| formula | symmetry | system | functional | remark | result |
|---|---|---|---|---|---|
| bare Cu(110) | - | Si atom (in C3H9Si; bonded to 3 C, and to 2 Cu of the surface) of the adsorbed product of the step SiMe3(NMe2) → SiMe3* + NMe2*, coverage 0.93 per nm² | r²SCAN on r²SCAN+rVV10 geometries | the product may have lower forms | Bader atomic charge q(Si) in the electronic ground state 2.10 e; Bader charge of Si with the core hole (hole charge included) 1.19 e; increase in the adsorbate's Bader electron population with the core hole (an overestimate of the charge transfer) 0.89 |
| tantalum metal (Ta) | Im3̄m, no. 229 | Brᵢ defect, most stable site, Br next to 6 Ta, Br taken from HBr with release of H2 | PBEsol on rescaled r²SCAN geometries | not checked against measurements | energy of solution ΔE_sol (ZPE not included) 4.37 eV; heat of solution with the ZPE correction calculated in r2SCAN 4.39 eV |
| Ge(100)-(2×1), with one F on each dimer atom | - | etch step (*Ge)2GeF2 + Br2(g) → (*Ge)GeBrF2 + *GeBr (Br2 breaking the Ge-Ge back bond; once the site has reacted with 1 F2), 1.28 nm² cell | r²SCAN+rVV10 | its k-points omit Γ, so the gap may be too wide | slab HOMO energy vs. vacuum before the reaction step -7.32 eV; E_LUMO (slab, before reaction, vs. vacuum) -5.96 eV; highest occupied eigenvalue of the reacted slab, referenced to the vacuum level, with no gas-phase products present -7.31 eV; bottom of the slab's unoccupied states relative to vacuum at the end of the step, with any evolved gas removed -5.93 eV |
| amorphous-phase WO₃ | - | reaction W-O + H2S → W-SH + H-O of one molecule with one W-O bond, at one 1.94 Å bond picked for a low transition state, with the attacked W bonded to 5 O, and the leaving O to 2 W at an angle of 105° to the bond | r²SCAN+rVV10 | barely checked against measurements; a learned potential made the glass; other bonds change too; its cells are open ones, with large voids; probably about 0.2 eV too low, to judge by coupled cluster on molecules; the search is unsure in glasses with a metal; the attacked bond doesn't fully break; counted from a lower form of the glass | saddle-point energy (isolated molecule + pristine glass taken as zero) -0.22 eV |
| initially clean Si(100)-p(2×2) with buckled dimers after adsorption of 13.5 I atoms per nm² | - | 1.18 nm² cell | rev-vdW-DF2//r²SCAN+rVV10 | a rebuilt layer, which a real surface needn't reach; r2SCAN+rVV10 missed its lab check on level shifts | ΔV_vac relative to the unmodified surface, referenced to the bulk-like potential in the slab interior 0.60 eV |
| cubic SrTiO3 | Pm-3m | Nb on Sr's site | r²SCAN | - | minimum Nb–O interatomic distance in charge state +3 1.96 Å; Nb off-site displacement, q = +3 0.59 Å; minimum Nb–O interatomic distance in charge state +2 2.04 Å; Nb off-site displacement, q = +2 0.84 Å |
| alpha-quartz silicon dioxide | P3₂21, no. 154 | Ga_Si-Ge_Si associate, charge +1, spin 1, about C1 symmetry, nucleus: O with 1 Si at 1.70 Å and 1 Ga at 1.90 Å, 2.84 Å from the atom with the most spin | DD-PBE0 on HSE06 geometries | - | isotropic hyperfine interaction with the oxygen-17 nucleus -33.1 MHz; axial component of the ¹⁷O hyperfine tensor, (A∥ − A_iso)/2 -67.0 MHz; oxygen-17 quadrupole coupling constant (QCC) -14.4 MHz; net unpaired spin inside the atomic Voronoi polyhedron 0.897 electrons |
| amorphous InZnO_x (In/Zn = 5/1) | - | O atom (bonded to 4 In at 2.17 to 2.43 Å), defect-free, quenched sample 6 | HSE06 on r²SCAN geometries | such values missed their lab check; a learned potential made the glass | C_Q(¹⁷O) 2.94 MHz |
| trinickel aluminide (Ni₃Al) | Pm3̄m, no. 221 | Nᵢ defect, under 1 bar each of NH3 and H2, if no compound forms | r²SCAN | not checked against measurements; run without spin, though r2SCAN would give the crystal moments | log10 of the nitrogen solubility (atoms per host atom) at 100 °C -5.1; log10 of the nitrogen solubility (atoms per host atom) at 400 °C -2.6 |
| protonolysis channel of the gas-phase HfCl₄ + (CH₃)₂NNH₂ reaction leading to Hf(CH₃N(CH₃)NH)Cl₃ + HCl | - | - | transition-state theory with Eckart tunneling on PBE0-D3(BJ)//ωB97X-D3(BJ) | the same calculation in ωB97M-V missed its lab check on rates | log10 k at 100 °C (high-pressure limit, k in cm³ molecule⁻¹ s⁻¹) -16.6; log10 k at 200 °C (high-pressure limit, k in cm³ molecule⁻¹ s⁻¹) -16.3; log10 k at 300 °C (high-pressure limit, k in cm³ molecule⁻¹ s⁻¹) -16.0; log10 k at 400 °C (high-pressure limit, k in cm³ molecule⁻¹ s⁻¹) -15.7 |
| C_Si at the coincidence-site interface between C54 TiSi₂(001) and TiN(111) terminated by Ti | - | substituting for Si 0.3 Å from the interface plane, one solute atom per 1.38 nm², matched at 7:19 surface cells, rotated by 4.2°, TiN strained by -3.1% and -3.6%, with a the shortest axis and c the longest | r²SCAN | not checked against measurements; an idealized interface, with no sites tried inside the TiN; may not be fully relaxed; the host has moments that may be an artifact; the interface was relaxed in a higher electronic state | segregation energy from its most stable form, off the lattice sites beside an empty Si site, in bulk TiSi2 (negative if bound) -1.41 eV |
| amorphous Si2N2O with 1.7 NH2, 3.4 OH and 3.4 NH per nm² | - | etch step (*N)(*O)2SiF + HCl(g) → (*O)2SiClF···*NH (HCl adding across the Si-N back bond), at the Si that starts bonded to F at 1.59, O at 1.62, O at 1.62 and N at 1.70 Å, 1.18 nm² cell | RPBE//r²SCAN+rVV10 | not checked against measurements; a proton is already shared or passed in the adsorbed state; one patch of a glass that a learned potential made; one site of one small amorphous model; the surface is metastable, as it has a lower form | adsorption energy ΔE_ads of the unreacted species (more negative = more strongly bound) -0.32 eV |
| (0001) surface of β-Si₃N₄ covered with NH₂ (6.0 nm⁻²) and NH (6.0 nm⁻²) | - | reaction N-Zr(C5H5)(NH2)(NMe2)* + NH3 → N-Zr(C5H5)(NH2)2* + HNMe2 (co-reactant's ligand exchange; following N-H* + ZrCp(NMe2)3 → N-Zr(C5H5)(NMe2)2* + HNMe2 and then N-Zr(C5H5)(NMe2)2* + NH3 → N-Zr(C5H5)(NH2)(NMe2)* + HNMe2; the grafted Zr is bonded to one NH of the surface), 1.50 nm² cell | transition-state theory on r²SCAN+rVV10 | this method missed its lab check on barriers | log10(r/s⁻¹) per free site from the gas at 1 Torr and 100 °C -3.7; log10(r/s⁻¹) per free site from the gas at 1 Torr and 200 °C -2.4; log10(r/s⁻¹) per free site from the gas at 1 Torr and 300 °C -1.5; log10(r/s⁻¹) per free site from the gas at 1 Torr and 400 °C -0.8; log10 k for the surface reaction of the adsorbed reactant (k in s⁻¹, 100 °C) 1.6; log10 k for the surface reaction of the adsorbed reactant (k in s⁻¹, 200 °C) 3.9 |
| fluorinated β-Ga2O3(010), with 11.6 F per nm² | - | ligand transfer F* + SiBr(CH3)3 → Br* + SiF(CH3)3, which hands Br to a top Ga atom (originally bonded to 3 F and 2 O), 1.37 nm² cell | r²SCAN+rVV10 | the ligand ends on another atom; the surface is metastable, as it has a lower form | Br–Ga interatomic distance in the final state for the intended bonding pair 3.65 Å |
| bare 4H-polytype SiC(112̄0) | - | Cl atom (in BCl2; bonded to B) of reacted BCl3 (split into BCl2 (on C and Si) and Cl (on Si)), coverage 0.93 per nm² | HSE06 ΔSCF on r²SCAN+rVV10 geometries | its lab check passed, but had no case like this; other products may be lower; less sure, as electrons probably drifted into a level that the hole pulls down | Cl 2p3/2 BE (vs. E_vac of the adsorbate-free surface, one-point calibration to experiment) 205.68 eV |
| bixbyite indium sesquioxide | Ia3̄, no. 206 | Si_In-Oᵢ associate, charge +2, C1 symmetry | RPBE at r²SCAN's lattice | - | oxygen–oxygen bond distance in the defect centre 1.392 Å; average Si–O bond length over 3 bonds to the defect Si 1.775 Å |
| NH-precovered Rh(211) (7.9 NH per nm²) with adsorbed RhCl(PF₃)₂ | - | 1.78 nm² cell | rev-vdW-DF2 | this method missed its lab check on clean surfaces; an adsorbed state may be short-lived; it may split as it lands; a bond is so stretched that an adsorbate may be little more than its pieces | adsorption energy penalty vs. the clean surface (positive = weaker binding) 1.76 eV |
| amorphous-phase Zr₂Al₂O₇ | - | reaction Zr-O + NH3 → Zr-NH2 + H-O of one molecule with one Zr-O bond, at one 2.17 Å bond picked for a low transition state, with the attacked Zr bonded to 7 O, and the leaving O to 1 Al and 2 Zr at angles of 99° and 138° to the bond | transition-state theory on r²SCAN+rVV10 | not checked against measurements; a learned potential made the glass; rough, as the saddle's unstable mode wasn't resolved; the attacked bond doesn't fully break; no tunnelling or back reaction | log10 of the pre-exponential factor in s⁻¹ at 25 °C, including the zero-point contribution 15.1; log10 of the pre-exponential factor in s⁻¹ at 400 °C, including the zero-point contribution 13.9; log10 of the pre-exponential factor in s⁻¹ at 900 °C, including the zero-point contribution 13.6 |
| [Co(HSO₄)(H₂O)₅]²⁺(aq) | - | octahedral, singlet, ligand bound by 1 sulfuryl O, protonated at sulfuryl O; ligand, in any protonation state: sulfate | B3LYP-D4/C-PCM with 12 explicit outer waters | - | ⟨d(Co–O_sulfuryl)⟩ 1.941 Å; d_avg(Co–OH₂) 1.912 Å; count of donated hydrogen bonds to outer-sphere water 9; number of hydrogen bonds donated to the solute by outer-shell water molecules 1 |
| Cr at the Σ3 (111)[11̄0] symmetric tilt grain boundary of bcc Mo | - | one solute atom per 0.69 nm² | GGA-PBEsol | only its sign in r2SCAN was checked against measurements | Rice-Wang ΔW_sep per solute, most favorable free-surface site on either side of the fracture (< 0 embrittling) 0.87 eV |
| an adatom of Ti on free-standing monolayer MoS2 (2H) under 2% biaxial compression | - | - | r²SCAN+rVV10 | the same atoms are lower as another defect; not checked against measurements | formation enthalpy of the neutral defect relative to hcp Ti 2.54 eV |
| AlN | P63mc | ordered alloy with C on 1 of 8 N sites, wurtzite structure, neutral Al8N7C cell of symmetry Cm, in tension along [0001], other stresses relaxed | r²SCAN | the structure may change to another form before the highest stress; the cell distorts with no load, and only one orientation of that was followed | relative change in volume ΔV/V0 under 18.4% tensile strain 14.1 % |
| amorphous InGaO_x (In/Ga = 2/1) | - | In atom (bonded to 4 O; 3.99 Å from the defect) at an O vacancy (charge +2; the missing O was bonded to 3 In and 1 Ga; nearest metals In at 2.3 Å, Ga at 2.4 Å, In at 2.5 Å, In at 3.2 Å and Ga at 3.5 Å) | r²SCAN | not checked against measurements; a learned potential made the glass; without the cell's charged background, about 0.2 eV higher per unit of positive charge; with the core hole its sign may differ | initial-state ΔBE(In 1s) vs. the In mean in the defect-free film 0.04 eV; initial-state ΔBE(In 1s) vs. the same atom without the defect 0.09 eV |
| reaction SiH₂(NH₂)-SiH₃ + OH⁻ in water that cleaves the Si-Si bond (cluster model of Si-rich nitride) | - | 3 further explicit waters, etchant at 1 mol/L, associative path | DLPNO-CCSD(T)/CBS//B3LYP-D4 plus ωB97M-V/SMD solvation | this method missed its lab check | Gibbs free energy of the reactant complex relative to the separated reactants at 25 °C 29.4 kJ/mol; relative Gibbs energy of TS1 (Si-O bond forming and H transfer, 25 °C, separated reactants taken as zero) 42.7 kJ/mol; G_rel of the 1st intermediate (adduct, T = 25 °C, referenced to separated reactants) 18.5 kJ/mol; relative Gibbs energy of TS2 (Si-Si cleavage, 25 °C, separated reactants = 0) 28.0 kJ/mol; Gibbs free energy of the second intermediate (bond cleaved, new group on the central atom) relative to the separated reactants at 25 °C 2.5 kJ/mol; TS3 free energy referenced to the free reactants (H transfer, 25 °C) 10.0 kJ/mol |
| ZnTe (F-43m) with I on 6.25% of the Te sites (1.1×10²¹ cm⁻³) | - | periodic array of neutral dopants, at the undoped r2SCAN+rVV10 lattice | r²SCAN | the same calculation in HSE06 missed its lab check | spin-orbit-induced relative change in m*_opt of the undoped host at equivalent rigid-band electron doping 1 % |
| amorphous InGaO_x (In/Ga = 1/2) | - | O atom (bonded to 2 In and 2 Ga at 1.84 to 2.38 Å), defect-free, quenched sample 8 | r²SCAN | such values missed their lab check; a learned potential made the glass | C_Q(¹⁷O) 3.59 MHz; electric field gradient asymmetry parameter 0.82 |
| Mg/Sn co-doped zinc-blende AlN (25% Mg and 25% Sn, as fractions of cation sites) | - | stress-free, one quasi-random Al24Mg12Sn12N48 cell | r²SCAN+rVV10 | - | volume per cation 24.05 Å3 |
| single F adatom on the Pt(100) surface | - | - | transition-state theory on RPBE with r²SCAN+rVV10's prefactor | the same calculation in r2SCAN+rVV10 missed its lab check on barriers | site-to-site jump frequency per path along the easiest direction at 25 °C 2.4e+11 s⁻¹ |
| excess Ir atom in non-crystalline GeS₂ | - | charge +3, Fermi level at mid-gap, mean over cells' lowest sites | r²SCAN | not checked against measurements; a learned potential made the glass; charge or spin leaves the guest in some cells; the guest binds to a flaw of the glass in some cells | solution energy relative to bulk Ir 3.18 eV; incorporation energy relative to an isolated Ir atom -3.92 eV |
| tantalum mononitride (TaN) | P6̄2m, no. 189 | Ti in solid solution, rich limits set by the pure elements or spontaneous vacancies, ignoring other compounds | PBEsol on r²SCAN geometries | not checked against measurements; may not be converged with the cell's size; this route is in doubt | Q_int (equilibrium, Ta-rich, from the most stable site) 10.52 eV; Q_int (equilibrium, N-rich, from the most stable site) 13.21 eV |
| the aqueous cleavage of the Zr-O bond of Zr(OSiH3)2(OH)-OSiH3 (a cluster model of a silicate of Zr) by H3PO4 | - | 3 further explicit waters, etchant at 1 mol/L, a path on which the metal first binds the new group | ωB97M-V/SMD//B3LYP-D4 | this method missed its lab check; the metal has fewer neighbors than in many solids, so may react far more easily than its film; the metal may hold too few waters; ωB97M-V's barriers on metals are below measured ones; forms with a further bridge, which can be much lower, were left out | contribution of the gas-phase electronic energy to Δ‡G at T = 25 °C 189.6 kJ/mol; ΔΔG‡_solv (continuum model, 25 °C) -136.8 kJ/mol; ZPE contribution to ΔG‡ at 25 °C -1.3 kJ/mol; thermal enthalpy contribution to ΔG‡ at 25 °C -0.3 kJ/mol; entropy correction (-TΔS) to the Gibbs activation energy at 25 °C 0.9 kJ/mol |
| Ni2Si | Pnma | dissolved Mg, rich limits set by the pure elements or spontaneous vacancies, ignoring other compounds | r²SCAN | not checked against measurements; the whole cell distorts, so it may depend on the cell's size; this route is in doubt | Q_int (equilibrium, Ni-rich, from the most stable site) 5.66 eV; Q_int (equilibrium, Si-rich, from the most stable site) 4.81 eV |